{"formula": "lithium oxide", "sg": "P4₂/mnm", "xc": "MN15-L", "reciprocal of the direction-averaged inverse hole effective mass [mₑ]": 1.652}
{"formula": "C₆H₁₂N₃OP", "sg": "R3m", "case": "at 4 GPa", "xc": "PBEsol+D3(BJ)", "reciprocal of the direction-averaged inverse hole effective mass [mₑ]": 1.775}
{"formula": "cesium hexachloroniobate(V)", "sg": "F4̄3m", "xc": "MS-B86bl", "remark": "doubtful", "reciprocal of the direction-averaged inverse hole effective mass [mₑ]": 5.971}
{"formula": "C₉H₆FNO₃Te", "sg": "P1̄", "xc": "r²SCAN+D3(BJ)-ATM", "remark": "doubtful", "reciprocal of the direction-averaged inverse hole effective mass [mₑ]": 2.769}